DFT results

orthorhombic Ti₈CN₃ in C222, +2.4% (001) biaxial strain by MS2 => density of states N(E) averaged over approximately EF ± 0.4 eV 0.503 states/eV per atom
trigonal SnSi₇ in P3m1, -1% (0001) biaxial strain by GFN1-xTB (tight binding) => average volume per atom 23 Å^3/atom
Pb2TiSnO6 in Amm2 by DFT-PBE => formation energy from the elements -1.9 eV per atom
zinc-blende CdS in F4̄3m, +1.5% uniaxial deformation along [001] by DFT-PBEsol (remark: doubtful) => direction-averaged optical dielectric constant 6.490, static refractive index n(0) averaged over directions 2.547 [observed: unstrained CdS (hawleyite, F-43m): refractive index 2.5 (at 589 nm); unstrained CdS (zincblende, F-43m): electronic permittivity 5.27]